low quartz (SiO2), C_{O}–Zr_{Si} pair, charge +1, spin 1/2, about C1 symmetry, nucleus: O with 1 C at 1.35 Å and 1 Si at 1.65 Å, 1.35 Å from the atom with the most spin; DD-PBE0 on HSE06 geometries (remark: a lower, rearranged state exists); isotropic part of the ¹⁷O hyperfine tensor: -19.8 MHz; anisotropic ¹⁷O hyperfine coupling constant b (A∥ = a + 2b): -22.6 MHz; ¹⁷O quadrupolar coupling constant CQ: -9.76 MHz; Voronoi spin population of the atom: 0.120 electrons
baddeleyite-type HfO2, Ca_{Hf}–Zr_{Hf} pair, charge -1, spin 1/2, about C1 symmetry, nucleus: O with 1 O at 2.13 Å and 4 Hf at 2.21 to 2.34 Å, 2.13 Å from the atom with the most spin; DD-PBE0 on HSE06 geometries (remark: this charge is never the stable one); isotropic part of the ¹⁷O hyperfine tensor: -68.1 MHz; anisotropic ¹⁷O hyperfine coupling constant b (A∥ = a + 2b): -57.5 MHz; ¹⁷O quadrupolar coupling constant CQ: -5.64 MHz; Voronoi spin population of the atom: 0.351 electrons
MgO, Ga_{Mg}–N_{O} pair, charge +1, spin 1/2, about C2v symmetry, nucleus: O with 1 Ga at 2.06 Å and 5 Mg at 2.11 to 2.18 Å, 2.88 Å from the atom with the most spin, mean of 4 alike; r2SCAN on HSE06 geometries (remark: in a test radical the isotropic part was over 25% off the all-electron value); isotropic part of the ¹⁷O hyperfine tensor: -0.47 MHz; anisotropic ¹⁷O hyperfine coupling constant b (A∥ = a + 2b): -2.36 MHz
ZrHfO4 [Pc], Cr_{Hf} defect, polar orthorhombic phase, Hf and Zr in alternate (001) planes, charge +1, spin 1/2, about C1 symmetry, nucleus: O with 1 Cr at 1.86 Å and 2 Zr at 2.10 to 2.21 Å, 1.86 Å from the atom with the most spin; DD-PBE0 on HSE06 geometries (remark: may be spin-contaminated); isotropic part of the ¹⁷O hyperfine tensor: 0.33 MHz; anisotropic ¹⁷O hyperfine coupling constant b (A∥ = a + 2b): -9.44 MHz; ¹⁷O quadrupolar coupling constant CQ: -4.88 MHz; Voronoi spin population of the atom: 0.028 electrons
antiferrodistortive TiSrO3, Na_{Sr}–Na_{Sr} pair, charge -1, spin 1/2, about C1 symmetry, nucleus: O with 2 Ti at 1.89 to 2.08 Å and 2 Sr at 2.63 to 2.73 Å, 2.65 Å from the atom with the most spin, mean of 2 alike; r2SCAN on HSE06 geometries (remark: this charge is never the stable one; some of the distortion may be the host's own; in a test radical the isotropic part was over 25% off the all-electron value); isotropic part of the ¹⁷O hyperfine tensor: -14.6 MHz; anisotropic ¹⁷O hyperfine coupling constant b (A∥ = a + 2b): -15.8 MHz
hexagonal La2O3 [P-3m1], Fe on La's site, charge +2, spin 7/2, about Cs symmetry, nucleus: O with 5 La at 2.64 to 2.78 Å and 3 O at 2.66 to 3.02 Å, 3.28 Å from the atom with the most spin, mean of 2 alike; DD-PBE0 on HSE06 geometries; isotropic part of the ¹⁷O hyperfine tensor: -6.30 MHz; anisotropic ¹⁷O hyperfine coupling constant b (A∥ = a + 2b): -17.1 MHz; ¹⁷O quadrupolar coupling constant CQ: -14.4 MHz; Voronoi spin population of the atom: 0.812 electrons
monoclinic ZrO2, Ti_{Zr}–V_{O} pair, charge 0, spin 1, on the O site with 3 Zr at a mean 2.09 Å, about C1 symmetry, nucleus: O with 2 Zr at 2.03 to 2.09 Å and 1 Ti at 2.04 Å, 2.04 Å from the atom with the most spin; r2SCAN on HSE06 geometries (remark: in a test radical the isotropic part was over 25% off the all-electron value); isotropic part of the ¹⁷O hyperfine tensor: 1.82 MHz; anisotropic ¹⁷O hyperfine coupling constant b (A∥ = a + 2b): -1.60 MHz
α-Al2O3, Y_{Al}–Y_{Al} pair, charge -1, spin 1/2, about C1 symmetry, nucleus: O with 3 Al at 1.81 to 2.04 Å and 1 Y at 2.26 Å, 3.09 Å from the atom with the most spin; PBEsol on HSE06 geometries; isotropic part of the ¹⁷O hyperfine tensor: -58.7 MHz; anisotropic ¹⁷O hyperfine coupling constant b (A∥ = a + 2b): -2.70 MHz; ¹⁷O quadrupolar coupling constant CQ: 3.49 MHz; Voronoi spin population of the atom: 0.050 electrons
ZnO, Cu_{Zn}–N_{O} pair, charge -1, spin 1/2, about C3v symmetry, nucleus: O with 4 Zn at 1.95 to 2.03 Å, 4.91 Å from the atom with the most spin, mean of 3 alike; r2SCAN on HSE06 geometries (remark: in a test radical the isotropic part was over 25% off the all-electron value); isotropic part of the ¹⁷O hyperfine tensor: -7.51 MHz; anisotropic ¹⁷O hyperfine coupling constant b (A∥ = a + 2b): -1.51 MHz
monoclinic Ga2O3, Hg_{Ga} defect, charge 0, spin 1/2, on the Ga site with 6 O at a mean 2.00 Å, about C1 symmetry, nucleus: O with 3 Ga at 1.87 to 2.10 Å and 1 Hg at 2.23 Å, 2.23 Å from the atom with the most spin; PBEsol on HSE06 geometries; isotropic part of the ¹⁷O hyperfine tensor: -28.7 MHz; anisotropic ¹⁷O hyperfine coupling constant b (A∥ = a + 2b): -21.8 MHz; ¹⁷O quadrupolar coupling constant CQ: -2.28 MHz; Voronoi spin population of the atom: 0.135 electrons
cubic Y2O3 [Ia-3], Fe_{Y} defect, charge -2, spin 3/2, on the Y site with 6 O at a mean 2.28 Å, about C1 symmetry, nucleus: O with 4 Y at 2.23 to 2.30 Å, 3.77 Å from the atom with the most spin; r2SCAN on HSE06 geometries (remark: in a test radical the isotropic part was over 25% off the all-electron value); isotropic part of the ¹⁷O hyperfine tensor: 2.33 MHz; anisotropic ¹⁷O hyperfine coupling constant b (A∥ = a + 2b): 0.32 MHz
rutile SnO2 [P42/mnm], Nb on Sn's site next to Zn on Sn's site, charge +1, spin 1, about C1 symmetry, nucleus: O with 2 Sn at 2.15 to 2.17 Å and 1 Zn at 2.32 Å, with the most spin; PBEsol on HSE06 geometries (remark: not a gapped ground state in this method); isotropic part of the ¹⁷O hyperfine tensor: -10.9 MHz; anisotropic ¹⁷O hyperfine coupling constant b (A∥ = a + 2b): -42.2 MHz; ¹⁷O quadrupolar coupling constant CQ: -6.15 MHz; Voronoi spin population of the atom: 0.603 electrons